Computed values

CoNa₆Br₈ (Fm-3m) | r2SCAN meta-GGA | density ρ 3.40 g/cc | signed distance to the hull of all other phases (positive above) 12 meV per atom | cohesive energy per atom 3.02 eV per atom